First-principles data

formula & space group & method & remark & highest Γ-point phonon frequency [1/cm] \\
\hline
BaPb3O4 & Cmmm & MACE-MPA-0 (machine-learned potential) & without LO-TO splitting & 364 \\
TaOsAgO₆ & P312 & MACE-MPA-0 (machine-learned potential) & without LO-TO splitting & 675 \\